Computed values

Crystal  Symmetry  Case  Method  Remark  Result
a-InGaZnO₄ cooled at a rate of 270 × 10¹² K/s  -  O atom (bonded to 2 In and 1 Ga; 3.19 Å from the defect) at an O vacancy (charge 0; the missing O was bonded to 2 In and 1 Ga; nearest metals In at 1.7 Å, In at 2.1 Å, Ga at 2.4 Å, Ga at 3.1 Å and Ga at 3.4 Å)  r2SCAN  such values missed their lab check; a learned potential made the glass; the structure isn't a minimum in HSE06  quadrupole coupling C_Q of ¹⁷O 6.01 MHz; field-gradient asymmetry η 0.20
the aqueous cleavage of the Si-O bond of Si(OSi(OH)3)(OH)2-OSi(OH)3 (a cluster model of SiO2) by HF  -  3 further explicit waters, etchant at 1 mol/L, associative path  LC-ωPBE-D3(BJ)/SMD//B3LYP-D4  this method missed its lab check  Gibbs energy of the reactant complex relative to the separated reactants (25 °C) 7.3 kJ/mol; Gibbs energy of the first transition state relative to the separated reactants (Si-F forms, 25 °C) 53.9 kJ/mol; Gibbs energy of the first intermediate relative to the separated reactants (adduct, 25 °C) 36.9 kJ/mol; Gibbs energy of the second transition state relative to the separated reactants (H transfer, 25 °C) 37.1 kJ/mol; Gibbs energy of the second intermediate relative to the separated reactants (adduct, 25 °C) 36.3 kJ/mol; Gibbs energy of the third transition state relative to the separated reactants (Si-O breaks, 25 °C) 39.9 kJ/mol
gas-phase reaction BCl2Br → BClBr + Cl  -  -  a collision-limit estimate on r2SCAN-D4//PBE0-D3(BJ)  not checked against measurements  log10 of an upper bound on the high-pressure rate constant in s⁻¹ (200 °C) -35.5; log10 of an upper bound on the high-pressure rate constant in s⁻¹ (300 °C) -26.3; log10 of an upper bound on the high-pressure rate constant in s⁻¹ (400 °C) -19.9
cubic lanthanum(III) oxide  -  interstitial H (Hᵢ), in the growth that favours it most, with chemical potentials relative to the elements of -0.71 eV for H  r2SCAN with HSE06 band edges  a lower state may be missing; not checked against measurements  formation energy with Fermi level at valence band top (charge +1) -1.94 eV; formation energy with Fermi level at valence band top (charge -1) 3.99 eV; formation energy with Fermi level in mid gap 0.52 eV
hydroxylated monoclinic HfO2(-111), with 2.3 terminal OH and 2.3 bridging OH per nm²  -  C atom (bonded to 3 H and In, and to Hf of the surface) of intact adsorbed InMe3, coverage 0.76 per nm²  r2SCAN ΔSCF on r2SCAN+rVV10 geometries  not checked against measurements  core-level C 1s binding-energy shift (relative to C bonded to 3 H and In in gaseous InMe3) -0.90 eV; initial-state part of the C 1s shift (relative to C bonded to 3 H and In in gaseous InMe3) 0.47 eV; final-state (screening) part of the C 1s shift (relative to C bonded to 3 H and In in gaseous InMe3) -1.37 eV
quartz (silicon dioxide)  No. 154  As-Al pair (AsSi–AlSi), charge +1, spin 1/2, about C1 symmetry, nucleus: Al with 4 O at 1.68 to 1.81 Å, part of the defect, 1.81 Å from the atom with the most spin  HSE06  HSE06, which gave the structure, may spread the hole too far; the sign means little, as η is near 1  quadrupole coupling eQVzz/h of ²⁷Al -11.4 MHz; field-gradient asymmetry η 0.98
hydrogen interstitial (H_i) in amorphous In-Zn oxide with In:Zn = 1:1  -  charge -1, as a hydroxyl whose O is bonded to Zn at 1.96 Å, Zn at 2.03 Å, Zn at 2.04 Å, with the next O 1.49 Å from H  r2SCAN  a learned potential made the glass; this method's wavenumbers just missed their lab check  harmonic O-H stretch wavenumber 2427 cm-1; O-H bond length 1.031 Å; Bader charge of H 0.64 e
reaction SiClOCH(CH2N(CH3)2)(CH3)* → SiOCH(CH2N(CH3)2)(CH3)* + Cl* on Ni/Si-terminated NiSi(010) (axes b < a < c)  -  -  rev-vdW-DF2  the surface itself rearranges  Si-Cl distance in the transition state (breaking bond) 3.25 Å; magnitude of the transition state's imaginary frequency (rigid slab) 22 cm-1; net Bader charge on the adsorbate in the transition state -0.21 e; zero-point correction to the forward barrier -0.01 eV
β-silicon nitride  -  Mn on the Si site (MnSi), in its lowest form at each charge  HSE06  the supercell may bias an open shell's anisotropy; not checked against measurements  slope of the formation energy with tensile biaxial strain in the (001) plane (charge -1, Fermi level at the valence band top) -153 meV/%; slope of the formation energy with tensile strain under uniaxial stress along [100] (charge -1, Fermi level at the valence band top, minimum over orientations) -79 meV/%; slope of the formation energy with tensile strain under uniaxial stress along [100] (charge -1, Fermi level at the valence band top, maximum over orientations) 8 meV/%
Pd₃B  No. 62  -  rev-vdW-DF2  -  shortest B-B distance 3.284 Å; shortest B-Pd distance 2.149 Å; shortest Pd-Pd distance 2.732 Å
clean CoSi₂(111) with the surface stacking sequence Si/Co/Si  -  surface Co atom (bonded to 7 Si, and to C of the adsorbate; 0.3 Å below the adsorbate-free surface's top heavy atom) beside reacted COS (split into CO (on Co) and S (on Co and Si)), coverage 0.91 per nm²  PBEsol ΔSCF on r2SCAN+rVV10 geometries  its lab check passed, but had no case like this; its calibration, in a metal, may not carry over; other products may be lower  core-level Co 2p3/2 binding energy (from the Fermi level, calibrated to one measured line) 779.12 eV
gaseous Cu(thd)  -  thd: 2,2,6,6-tetramethyl-3,5-heptanedionato  PBE0-D3(BJ)  -  dipole moment 0.56 D; HOMO energy -5.82 eV; calculated HOMO-LUMO gap 4.56 eV; zero-point energy 741.5 kJ/mol; standard entropy at 298 K 523 J/(mol K); harmonic wavenumber of the strongest infrared band 1450 cm-1